* rhombohedral MgMoN$_2$ in R-3m: r2SCAN N(E) within ~0.2 eV of E$_F$ 0.307 states/eV per atom, avg. Fermi velocity v$_F$ 4.527 10⁵ m/s, G$_{VRH}$ 153.5 GPa, E$_{Hill}$ 380.9 GPa, C$_{11}$ 467.8 GPa, C$_{12}$ 112.1 GPa
* HfPd3Si4 in Pm: r2SCAN computed energy gap 0.00 eV
* FeGaI6 in Cm, at 2 GPa: HSE06+D3 calculated density 4.874 g/cc, ⟨d$_{NN}$⟩ 2.509 angstrom, shortest center-to-vertex distance in the Ga coordination polyhedron 2.477 angstrom, distance from Ga to its farthest first-shell neighbor 2.640 angstrom, relative change in volume ΔV/V$_0$ -20.06 %
* orthorhombic GeNi$_3$S$_4$ in Pmm2: r2SCAN atomic volume 16.6 Å³/atom